Computed values

We ran PBE0 on K2O (P42/mnm) and found that its calculated band-gap energy is 2.53 eV.

We ran r2SCAN on the (100) surface of Ga3PAs2 (C2) (11.8 Å film) and found that its mean distance to the closest neighbouring atom is 2.383 Å, its z$_{max}$ − z$_{min}$ of the slab's atomic positions is 10.50 Å and its shortest interatomic distance d$_{min}$ is 2.323 Å.

When Al$_{2}$MoN$_{4}$W(11$\bar{2}$0) (#156) (film thickness 4.5 Å) is calculated with HISS, the EA is 3.05 eV.

When Al$_{3}$InN$_{4}$O$_{4}$Zn$_{4}$ (#1) is calculated with PBEsol, the formation energy is -1.34 eV per atom.

When a neutral Pt vacancy (7-fold site) in SrCa2Pt8Pd (C2/m) (36-atom cell) is calculated with HSE06, the density of states within about 0.4 eV of the Fermi energy is 0.454 states/eV per atom.

We ran MS-PBEl on AgPd$_{2}$Sr$_{2}$ (#127) and found that its density of states within about 0.4 eV of the Fermi energy is 0.434 states/eV per atom.

We ran r2SCAN on a neutral Si interstitial in WTi2SiC4 (Pm) (32-atom cell) and found that its density of states within about 0.4 eV of the Fermi energy is 0.340 states/eV per atom.

When Cu$_{\mathrm{Al}}$ in α-Al$_{2}$O$_{3}$ (#167) (sublattice concentration 1/16) is calculated with vdW-DF2, the total magnetic moment per cell is 2 Bohr magnetons and the maximum site-projected spin moment is 0.881 Bohr magnetons.

When Li$_{\mathrm{V}}$ in body-centered cubic V (sublattice concentration 1/32) is calculated with HSE06, the density of states within about 0.4 eV of the Fermi energy is 1.151 states/eV per atom.

We ran HISS on Hf3Cu4Si2 (P-62m) and found that its density of states within about 0.4 eV of the Fermi energy is 0.242 states/eV per atom.

When Cu$_{\mathrm{i}}^{0}$ in F$_{3}$Lu (#221) (32 atoms per supercell) is calculated with PBEsol+U (remark: doubtful: differences from other cells or methods may come from unequal k-meshes, smearings or other settings), the maximum site-projected spin moment is 0.581 Bohr magnetons.

We ran PBEsol on Y2Cu3AlGa (Cm) and found that its formation energy is -0.39 eV per atom.

We ran SevenNet-0 (machine-learned potential) on V$_{\mathrm{Zn}}^{0}$ (site 2 of 2) in MgS$_{3}$Zn$_{2}$ (#186) (36-atom supercell, elemental reference states) and found that its formation enthalpy is 3.74 eV.

When Ba4SnS5 (I4/m) is calculated with r2SCAN (remark: doubtful), the reflectivity at 589 nm is 21.93 % and the imaginary refractive index (589 nm) is 1.043.

We ran r2SCAN on AlCZr$_{2}$(11$\bar{2}$0) (#166) (film thickness 4.9 Å) and found that its density of states within about 0.2 eV of the Fermi energy is 0.718 states/eV per atom.

We ran PBEsol on Ca$_{\mathrm{Cd}}$ in rock-salt CdS (#225) (sublattice concentration 1/16) and found that its unit cell dimension a is 5.413 Å, its doped-site bond distance d$_{avg}$, averaged over the 6 nearest neighbours is 2.773 Å and its ΔV/V (per-atom volumes) is 0.902 %.

We ran HSE12 on V$_{\mathrm{Sn}}^{0}$ (next to 6 S) in a sheet of PtS$_{5}$SeSn$_{2}$ (27 atoms per supercell) and found that its calculated largest spacing between adjacent energy levels near the Fermi level is 2.056 eV and its calculated ε(lowest unoccupied) − ε(highest occupied) is 2.056 eV.

We ran PBEsol+DMFT on In substituting for Ir in IrNi3 (P4/mmm) (1 in 8) and found that its highest long-lived on-site d-electron moment in the paramagnetic (PM) phase is 0.374 Bohr magnetons and its maximum instantaneous local moment of a d shell is 1.053 Bohr magnetons.

We ran r2SCAN on H$_{\mathrm{i}}^{0}$ in CaNi$_{5}$ (#191) (Ni-rich case, periodic cell with 36 atoms) and found that its formation enthalpy is -0.15 eV.

We ran PBEsol on V$_{\mathrm{Ag}}^{0}$ in AgLiO$_{4}$Sr$_{2}$ (#123) (32 atoms per supercell) and found that its total magnetic moment per cell is 3 Bohr magnetons and its maximum site-projected spin moment is 0.501 Bohr magnetons.

When Te substituting for P (site 3 of 8) in InGa7P8 (R3m) (1 in 24) is calculated with HSE06, the calculated largest spacing between adjacent energy levels near the Fermi level is 2.021 eV and the calculated ε(lowest unoccupied) − ε(highest occupied) is 0.000 eV.

When CuIrS$_{2}$(100) (#11) (film thickness 11.8 Å) is calculated with HSE06, the calculated band-gap energy is 1.75 eV.

We ran r2SCAN+SOC on La$_{2}$Sr(10$\bar{1}$0) (#164) (film thickness 16.4 Å) (remark: doubtful: it includes the strain energy of another functional's geometry) and found that its surface energy is 0.61 J m⁻².

When the (110) surface of rutile MoO2 (P42/mnm) (6.5 Å film) is calculated with PET-OMat-S (machine-learned potential), the surface energy is 1.13 J m⁻².

We ran MACE-MPA-0 (machine-learned potential) on TaZn$_{4}$Zr$_{5}$ (#123) and found that its formation energy is -0.20 eV per atom.

We ran PBEsol on NiPtPd4Tl2 (Cmmm) and found that its magnetic moment is 0.10 μ_B/atom.

We ran r2SCAN on Pt substituting for Ni in Ni2GaO4 (I41/amd) (1 in 8) and found that its density of states within about 0.4 eV of the Fermi energy is 0.309 states/eV per atom, its spin polarization near the Fermi level is 70.48 %, its total magnetic moment per cell is 12 Bohr magnetons and its maximum site-projected spin moment is 1.609 Bohr magnetons.

We ran HSE12 on a two-dimensional crystal of F$_{6}$NiSn$_{2}$ and found that its IP is 8.03 eV.

We ran r2SCAN on AsIn$_{4}$Sb$_{3}$ (#121) and found that its unit cell dimension a is 6.448 Å and its unit-cell parameter c is 12.88 Å.

When C$_{2}$TiV(11$\bar{2}$0) (#194) (film thickness 7.4 Å) is calculated with HSE06 (remark: doubtful: the cells may be in different spin or electronic states, so their differences needn't come from the stated change), the density of states within about 0.2 eV of the Fermi energy is 0.206 states/eV per atom.

We ran PBEsol on EuGe$_{3}$Pt(100) (#107) (film thickness 6.7 Å) and found that its spin polarization near the Fermi level is 62.19 % and its maximum site-projected spin moment is 6.784 Bohr magnetons.

When Ni$_{4}$Ru(010) (#71) (film thickness 3.5 Å) is calculated with PBEsol, the magnetic moment is 0.52 μ_B/atom.